We ran DFT-r2SCAN on Co1 Ni1 Pt1 in Ama2 and found that its modulus of rigidity is 58 GPa and its E-modulus is 161 GPa.
We ran r2SCAN+U on R-MnO2 and found that its modulus of rigidity is 83 GPa and its E-modulus is 211 GPa.
We ran DFT-r2SCAN on Mg1 Se8 Zn7 in F-43m and found that its modulus of rigidity is 28 GPa and its E-modulus is 72 GPa.
We ran DFT-r2SCAN on Co1 Fe6 V2 in I4/mmm and found that its modulus of rigidity is 101 GPa and its E-modulus is 252 GPa.
We ran DFT-r2SCAN on B4 O8 Si1 in I-42m and found that its modulus of rigidity is 22 GPa and its E-modulus is 57 GPa.
When C1 O3 Ti4 in Pm-3m is calculated with DFT-r2SCAN, the modulus of rigidity is 129 GPa and the E-modulus is 327 GPa.
When Re1 S4 V1 in Pnma is calculated with r2SCAN+rVV10, the modulus of rigidity is 32 GPa and the E-modulus is 79 GPa.
We ran r2SCAN+rVV10 on Bi1 Pt2 Ra6 Tl1 in Pmn2_1 and found that its modulus of rigidity is 10 GPa and its E-modulus is 27 GPa.